| compound | symmetry | functional | result |
|---|---|---|---|
| monoclinic Ba<sub>3</sub>SrY<sub>8</sub>Cu<sub>4</sub>O<sub>20</sub> | Pm, #6 | r2SCAN | effective electron mass in the b direction 4.5 mₑ; electron mass parallel to the c-axis 16 mₑ |
| monoclinic CsAg<sub>2</sub>CuS<sub>2</sub> | C2/m, #12 | r²SCAN+rVV10 | effective electron mass in the b direction 0.39 mₑ; electron effective mass m<sub>e</sub>* at 13° to [10−1] 0.44 mₑ; electron effective mass m<sub>e</sub>* at 12° to [101] 1.7 mₑ |
| monoclinic C<sub>16</sub>H<sub>14</sub>CoN<sub>8</sub> | P2<sub>1</sub>/c, #14 | r²SCAN+rVV10 | electron mass parallel to the c-axis 2.4 mₑ; effective electron mass in the b direction 6.7 mₑ; effective mass of electrons normal to the (100) plane 21 mₑ |
| Li4PbGeO6 | C2 | r2SCAN | effective electron mass in the b direction 0.47 mₑ; conduction-band effective mass at 8° from the a axis 0.53 mₑ; electron effective mass at 8° from the normal to the ab plane 0.80 mₑ |
| triclinic C<sub>9</sub>H<sub>10</sub>Br<sub>3</sub>NO | P-1, #2 | r²SCAN+rVV10 | electron effective mass m<sub>e</sub>* at 19° to [01−1] 2.0 mₑ; effective mass of electrons at an angle of 25° to the crystallographic b axis 3.7 mₑ; conduction-band effective mass at 18° from the a axis 8.0 mₑ |
| Ba3VO5 | I4/mcm | r²SCAN+U | electron mass m* in the basal (ab) plane 5.4 mₑ; electron mass parallel to the c-axis 8.5 mₑ |
| tetragonal K<sub>2</sub>GaI<sub>5</sub> | I4mm, #107 | r²SCAN+rVV10 | electron mass m* in the basal (ab) plane 0.37 mₑ; electron mass parallel to the c-axis 1.3 mₑ |
| monoclinic C₁₁H₁₀AgN₃O₃ | P2/c | r²SCAN+rVV10 | conduction-band effective mass at 5° from the a axis 1.5 mₑ; effective electron mass in the b direction 6.7 mₑ; electron effective mass at 5° from the normal to the ab plane 6.7 mₑ |
| hexagonal CsNp<sub>3</sub>O<sub>9</sub> | P6/mmm, #191 | r2SCAN | electron mass m* in the basal (ab) plane 3.6 mₑ; electron mass parallel to the c-axis 2.0 mₑ |
| FeVCl6 | C2/c | r²SCAN+U+rVV10 | effective electron mass in the b direction 4.5 mₑ; effective electron mass in the a direction 4.8 mₑ |
| orthorhombic Mg<sub>2</sub>PdO<sub>4</sub> | Cmmm, #65 | r2SCAN | electron mass parallel to the c-axis 0.82 mₑ; effective electron mass in the b direction 1.1 mₑ; effective electron mass in the a direction 1.1 mₑ |
| monoclinic BaCuIrO₆ | C2 | r2SCAN | conduction-band effective mass at 3° from the a axis 5.2 mₑ; effective electron mass in the b direction 7.5 mₑ; electron effective mass at 3° from the normal to the ab plane 10 mₑ |